{"compound": "monoclinic Ga3AlP2As2", "space_group": "Cm", "system": "[001] axis strained uniaxially by -1.5%", "method": "PBE+D3(BJ)", "energy difference ΔE with respect to the unstrained lattice [meV/atom]": 1.798, "σ (uniaxial, tension positive) [GPa]": -1.768}
{"compound": "RbTaO3", "space_group": "Pm-3m", "method": "DFT (LDA)", "ΔE (vs. Amm2 phase) [meV/atom]": -0.07}
{"compound": "tetragonal RbN2", "space_group": "I4/mmm", "method": "DFT-r2SCAN", "remark": "without LO-TO splitting", "highest Γ-point phonon frequency [cm-1]": 2003}
{"compound": "hexagonal CaGe2 (calcium digermanide)", "space_group": "P6/mmm", "method": "MACE-MPA-0 (machine-learned potential)", "ΔEf [eV/atom]": -0.37}
{"compound": "hexagonal WReSe4", "space_group": "P-6m2", "system": "at 1 GPa", "method": "DFT-PBEsol", "DOS within ~0.2 eV of EF [states/eV per atom]": 0.540}
{"compound": "tetragonal CdPbTe2", "space_group": "P-4m2", "method": "DFT (LDA)", "hole effective mass (harmonic mean over directions) [m0]": 0.510}
{"compound": "orthorhombic V2Se5", "space_group": "Cmmm", "method": "DFT-PBE", "V/N [Å³/atom]": 26.0}
{"compound": "tetragonal ordered Sn0.5Ge0.5C7", "space_group": "P-4m2", "system": "ε_biax = +0.5% in the (001) plane", "method": "MACE-MPA-0 (machine-learned potential)", "energy difference ΔE with respect to the unstrained lattice [meV/atom]": 0.500, "half-trace of the in-plane stress tensor (compression negative) [GPa]": 2.134}
{"compound": "GeSb2Te4", "space_group": "R3m", "method": "DFT (LDA)", "V/N [Å³/atom]": 29.8}
{"compound": "Si3CO8", "space_group": "C2", "method": "DFT-PBEsol", "conduction-band effective mass [m0]": 0.53}
{"compound": "trigonal Sn2CGe", "space_group": "P3m1", "method": "SevenNet-0 (machine-learned potential)", "remark": "doubtful: it relaxed to a cell whose proportions differ from the given one's by over 8%", "V/N [Å³/atom]": 21.5}
{"compound": "2H-SiC", "space_group": "P63mc", "system": "started as wurtzite", "method": "DFT-PBEsol", "ΔE (vs. P3m1 phase) [meV/atom]": 2.98}
{"compound": "monoclinic Ca2Ag3Ga3", "space_group": "Pm", "system": "ε_biax = -3% in the (010) plane", "method": "PET-OMat-S (machine-learned potential)", "energy difference ΔE with respect to the unstrained lattice [meV/atom]": 8.920, "half-trace of the in-plane stress tensor (compression negative) [GPa]": -2.366}
{"compound": "tetragonal Li2ClF", "space_group": "P4/mmm", "method": "PBE0@PBE", "theoretical bandgap [eV]": 8.68}
{"compound": "orthorhombic HfSi2O6", "space_group": "C222", "method": "DFT-PBE", "theoretical bandgap [eV]": 5.02}
{"compound": "orthorhombic Mg2AuIn", "space_group": "Pmm2", "system": "ε_biax = +2% in the (010) plane", "method": "LAK", "DOS within ~0.2 eV of EF [states/eV per atom]": 0.314, "mean carrier speed at the Fermi energy [10⁵ m/s]": 10.60}